Calculated properties

- clean W(110), bis(cyclopentadienyl)dimethylhafnium adsorbed on a full inhibitor layer of aniline (bound by aniline → C6H6N* + ½ H2; 2.0 per nm²), less one molecule per cell,, lateral cell area: 1.48 nm²: r²SCAN+rVV10 (remark: not checked against measurements) energy of molecular adsorption, with negative values meaning bound -1.86 eV
- α-cristobalite SiO2(101) with 4.9 NH2 per nm², aniline adsorbed, 1.63 nm² cell: ωB97M-V//r²SCAN+rVV10 (remark: not checked against measurements; the slab has a lower form; the surface is metastable, as it has a lower form) energy of molecular adsorption, with negative values meaning bound -0.75 eV
- bare Mo(110), benzaldehyde adsorbed, 1.12 nm² cell: optB88-vdW//r²SCAN+rVV10 (remark: not checked against measurements) energy of molecular adsorption, with negative values meaning bound -3.94 eV
- a-HfO2 with an OH site density of 6.7 sites/nm², methoxo(methyl)bis(methylcyclopentadienyl)hafnium adsorbed on a full inhibitor layer of acetylacetone (enol) (bound by Hacac + OH* → C5H7O2* + H2O; 3.3 per nm²), lateral cell area: 1.19 nm²: HSE06-D3(BJ)//r²SCAN+rVV10 (remark: not checked against measurements; one patch of a glass that a learned potential made) energy of molecular adsorption, with negative values meaning bound -0.81 eV
- pristine TiN(100), (2,4-dimethylpentadienyl)(ethylcyclopentadienyl)ruthenium adsorbed on a full inhibitor layer of butanethiol (bound by BuSH → C4H9S* + ½ H2; 5.6 per nm²), less one molecule per cell,, lateral cell area: 1.78 nm²: optB88-vdW//r²SCAN+rVV10 (remark: not checked against measurements; its electronic state is in doubt; the reference layer relaxed to a lower form) energy of molecular adsorption, with negative values meaning bound -0.76 eV
- NH2/NH-terminated amorphous Si3N4 (4.3 NH2/nm², 4.3 NH/nm²), (cyclopentadienyl)trimethoxohafnium adsorbed, lateral cell area: 1.16 nm²: ωB97M-V//r²SCAN+rVV10 (remark: not checked against measurements; one patch of a glass that a learned potential made; the slab has a lower form) energy of molecular adsorption, with negative values meaning bound -1.46 eV
- bare Ru(0001), tetrakis(ethylmethylamido)hafnium adsorbed on a full inhibitor layer of 3-hexyne (bound by hexyne → C6H9* + ½ H2; 3.2 per nm²), less one molecule per cell,, 1.57 nm² cell: rev-vdW-DF2//r²SCAN+rVV10 (remark: not checked against measurements) energy of molecular adsorption, with negative values meaning bound -0.62 eV
- amorphous Al2O3 with 7.2 OH per nm², tricarbonyl(trimethylenemethane)ruthenium adsorbed on a full inhibitor layer of bis(dimethylamino)dimethylsilane (bound by SiMe2(NMe2)2 + H* → SiC4H12N* + C2H7N; 1.8 per nm²), 1.11 nm² cell: optB88-vdW//r²SCAN+rVV10 (remark: not checked against measurements; one patch of a glass that a learned potential made; the slab has a lower form) energy of molecular adsorption, with negative values meaning bound -0.72 eV
- Si(110), with one H on each top Si atom, (dimethylamino)trimethylsilane adsorbed, 1.25 nm² cell: HSE06-D3(BJ)//r²SCAN+rVV10 (remark: not checked against measurements) energy of molecular adsorption, with negative values meaning bound -0.53 eV
- a-TiO2 with an OH site density of 4.1 sites/nm², (benzene)(1,3-cyclohexadiene)ruthenium adsorbed, lateral cell area: 1.46 nm²: r²SCAN+rVV10 (remark: not checked against measurements; one patch of a glass that a learned potential made) energy of molecular adsorption, with negative values meaning bound -1.12 eV
- native cobalt oxide, modelled as wurtzite CoO(0001) with 5.7 bridging OH/nm², pyridine adsorbed, lateral cell area: 1.40 nm²: r²SCAN+rVV10 (remark: not checked against measurements; includes a rearrangement of the surface) energy of molecular adsorption, with negative values meaning bound -1.23 eV
- clean Rh(111), H2 adsorbed, lateral cell area: 0.99 nm²: optB88-vdW//r²SCAN+rVV10 (remark: not checked against measurements; its electronic state is in doubt; r2SCAN+rVV10's magnetism here may be an artefact; the adsorbed molecule has a nearly broken bond) energy of molecular adsorption, with negative values meaning bound -0.37 eV
- clean Cu(111), iodoethane adsorbed, lateral cell area: 0.88 nm²: rev-vdW-DF2//r²SCAN+rVV10 (remark: this method missed its lab check on desorption) energy of molecular adsorption, with negative values meaning bound -0.66 eV
- hydroxylated m-ZrO2(-111), bridging OH coverage 4.5 nm⁻², HfCl4 adsorbed on a full inhibitor layer of (dimethylamino)trimethylsilane (bound by SiMe3(NMe2) + H* → SiC3H9* + C2H7N; 3.0 per nm²), less one molecule per cell,, lateral cell area: 1.33 nm²: HSE06-D3(BJ)//r²SCAN+rVV10 (remark: not checked against measurements; includes a rearrangement of the surface) energy of molecular adsorption, with negative values meaning bound -2.56 eV